DFT results

formula; space group; case; method; result
L12 ZrAl₃; -; pressure: 12 GPa; vdW-DF3-opt1; min. optical phonon freq. at Γ (imag. as negative) 240.9 1/cm
Ca3Tl3SeS2Cl3; Cm; +2% uniaxial strain along [100], other dimensions held; hybrid DFT (HSE06); calculated min. direct gap 3.555 eV